DFT results

r²SCAN gives the (100) surface of NiPdGe (Pmn2₁) (thickness t = 3.9 Å) a work function of 4.76 eV. LDA gives the (010) surface of ordered PtGe₀.₅Si₀.₅ (P2₁/m) (thickness t = 5.5 Å) a work function of 4.90 eV. PBE predicts that the (110) surface of monoclinic Nb₆C₅ (C2/m) (thickness t = 13.5 Å) has a work function of 3.20 eV. PBEsol gives the (0001) surface of Zr₃CN (R3̄) (thickness t = 15.8 Å) a work function of 4.65 eV. PBE predicts that the (110) surface of ordered NiGe₀.₅Si₀.₅ (Pmm2) (thickness t = 4.6 Å) has a work function of 4.75 eV. PBE predicts that the (001) surface of Sn₄Ni₃ (C2/m) (thickness t = 5.1 Å) has a work function of 4.34 eV. r²SCAN+rVV10 gives the (110) surface of Cu (Fm-3m) (5.0 Å film) a work function of 4.55 eV. In experiments on the (110) surface of Cu (Fm-3m), the work function is 4.7 eV (fcc, (110) face). LDA+SOC predicts that a free-standing 2D crystal of ZrHfSe₂Te₂ (P2/m) (number of layers: 1) has a work function of 5.20 eV. PBEsol gives the (110) surface of ReSTe (F4̄3m) (thickness t = 8.8 Å) a work function of 4.80 eV. PBEsol gives a (001)-oriented film of Co₂MoB₄ (thickness ≈ 12 Å, Ru substituted for the outermost Co) a work function of 5.13 eV. r²SCAN predicts that the (001) surface of Ti2GeSi3 (P2/c) (4.3 Å film) has a work function of 3.90 eV. PBE predicts that the (001) surface of HfTa₂Si₆ (C222) (thickness t = 13.3 Å) has a work function of 4.26 eV.